{"formula": "rhombohedral PbSnSTe", "sg": "R3m", "xc": "DFT-PBE", "density [g/cm3]": 6.713, "nearest-neighbor distance averaged over all atoms [angstrom]": 3.018, "a [angstrom]": 4.387, "c [angstrom]": 21.62, "average bond length from Te to its 6 closest atoms [angstrom]": 3.227}
{"formula": "WSiGe", "sg": "Cmmm", "case": "1 + 1 superlattice", "xc": "DFT (LDA)", "mean atomic volume [A^3/atom]": 13.9}
{"formula": "monoclinic Cu4O2SeS", "sg": "P2", "case": "1 + 1 superlattice", "xc": "DFT-PBEsol", "mean atomic volume [A^3/atom]": 14.2}
{"formula": "tetragonal Zn4SSe2Te", "sg": "I-42m", "xc": "DFT-PBE", "conduction-band effective mass [mₑ]": 0.10}